Simulation summary

## the aqueous cleavage of the W-O bond of WO2(OH)-OWO2OH (a cluster model of WO3) by HF2⁻, 4 further explicit waters, etchant at 1 mol/L, a path on which the metal first binds the new group
ωB97M-V/C-PCM//B3LYP-D4 results
remark: this method missed its lab check; the change with temperature is unreliable; the metal has fewer neighbors than in many solids, so may react far more easily than its film; the metal may hold too few waters; ωB97M-V's barriers on metals are below measured ones; forms with a further bridge, which can be much lower, were left out
log10(k$_{Eyring}$/s⁻¹) per bond at 80 °C with 1 mol/L etchant: 2.2